Simulation summary

When V_Zr⁰ (site 3 of 4) in Zr7C2N5 in #12 (42-atom supercell, referenced to the pure elements) is calculated with SevenNet-l3i5 (machine-learned potential), the formation enthalpy is 5.14 eV.
When V_Ga⁰ (next to 2 As and 2 Sb) in In2Ga3As4Sb in #8 (30-atom supercell, referenced to the pure elements) is calculated with optB86b-vdW (remark: doubtful: it includes the strain energy of another functional's geometry), the formation enthalpy is 2.20 eV.